Calculated properties

(010)-oriented carborundum surface (Cm), 5.6-Å-thick slab / DFT (PBE) / average DOS within approximately ±0.2 eV of the Fermi level: 0.259 states/eV per atom
(100)-oriented hafnium(IV) oxide surface (P4<sub>2</sub>/nmc), 9.0-Å-thick slab / PBE0@PBE / electron affinity χ: 1.1 eV [measured: HfO2 (phase not stated): electron affinity = 2.5 eV]
Sn<sub>2</sub>SiGe<sub>3</sub> (P3m1), As<sub>Ge</sub> defect (next to 1 Si and 3 Sn), on 1 of 12 sublattice sites / r²SCAN+SOC / average DOS within approximately ±0.4 eV of the Fermi level: 0.144 states/eV per atom
MgZnTe2 (P3m1) / DFT (r2SCAN) / unit-cell edge length a: 4.429 Å / cell parameter along the c axis: 7.326 Å / crystal density: 4.602 g/cm^3 / mean NN distance: 2.690 Å / minimum distance between any two atoms: 2.656 Å
La<sub>3</sub>YAl<sub>4</sub>O<sub>12</sub> (Im-3m) / SevenNet-0 (machine-learned potential) / Γ-point frequency of the computational cell's topmost phonon branch: 738.1 cm⁻¹
ZnGe<sub>2</sub>O<sub>5</sub> (Cmcm) / DFT (PBE) / average volume per atom: 11 A^3/atom
B20 NiSi (P213), (001) surface, 9.0 Å film / vdW-DF-cx / average DOS within approximately ±0.2 eV of the Fermi level: 0.342 states/eV per atom
AuBiAsCl (R3m), sheet, 3 layers / PBE+D3(BJ) / average DOS within approximately ±0.2 eV of the Fermi level: 0.631 states/eV per atom
Au3Cu3Sn2 (Amm2), neutral H interstitial, 32-atom cell / DFT-LDA / average DOS within approximately ±0.4 eV of the Fermi level: 0.279 states/eV per atom
K<sub>5</sub>Sr<sub>2</sub>As<sub>3</sub> (I4/mmm) / PET-OMat-S+D3(BJ) (machine-learned potential) / minimum optical phonon frequency ω<sub>min</sub> at the Γ point (imaginary modes negative): 39.31 cm⁻¹
(110)-oriented HfCd surface (P4/nmm), 8.6-Å-thick slab / DFT (PBE) / work function Φ: 3.7 eV
In2Al2PAs3 (Cm), (010) surface, 6.2 Å film / PBE0@PBE / ionization potential: 5.9 eV
ordered CdS<sub>0.5</sub>Se<sub>0.5</sub> (R-3m) / DFT (PBE) / E<sub>form</sub>: -0.5 eV per atom
CrFeB<sub>8</sub> (P2/m) / PET-OMat-S (machine-learned potential) / isotropic shear modulus μ (Hill approximation): 213.2 GPa / E<sub>VRH</sub>: 501.0 GPa / Γ-point frequency of the computational cell's topmost phonon branch: 910.5 cm⁻¹ / FeB<sub>4</sub>–CrB<sub>4</sub> mixing energy (Pnnm endmembers as reference): -5.583 meV per atom
(100)-oriented AgBiSCl<sub>2</sub> surface (Cmcm), 8.0-Å-thick slab / DFT (PBEsol) / ionization potential: 5.9 eV
Al<sub>3</sub>AsP<sub>2</sub> (P3m1) / DFT (PBEsol) / theoretical widest gap in the density of states around E<sub>F</sub>: 1.213 eV / theoretical gap between the highest occupied and lowest unoccupied levels: 1.213 eV
ordered Hf<sub>0.5</sub>Zr<sub>0.5</sub>GeO<sub>4</sub> (Cm) / DFT (PBE) / electron band mass: 0.55 m0
InGaAlN<sub>3</sub> (P2<sub>1</sub>) / DFT (PBEsol) / harmonic average of the effective mass of holes over crystal directions: 0.453 m0
ordered In<sub>0.5</sub>GaAl<sub>0.5</sub>O<sub>3</sub> (R3), neutral v<sub>Ga</sub> defect (site 1 of 2), supercell size: 40 atoms / DFT (PBEsol) / theoretical widest gap in the density of states around E<sub>F</sub>: 2.446 eV / theoretical gap between the highest occupied and lowest unoccupied levels: 0.000 eV
CdInAlO4 (R3m), (11-20) surface, 8.4 Å film / TPSS (remark: doubtful: it includes the strain energy of another functional's geometry) / surface formation energy: 0.8 J m⁻²
GaAl<sub>5</sub>As<sub>6</sub> (Pm) / SevenNet-l3i5 (machine-learned potential) / average volume per atom: 24 A^3/atom
indium(II) telluride (R3m), two-dimensional (2D) nanosheet, 1-layer slab / PBEsol+D3(BJ) / electron affinity χ: 3.6 eV
ordered GaSb<sub>0.75</sub>As<sub>0.25</sub> (P-43m) / DFT-LDA / average volume per atom: 26 A^3/atom
Cs2NaSbCl6 (P4/mmm) / HSE06@PBE / theoretical bandgap: 1.7 eV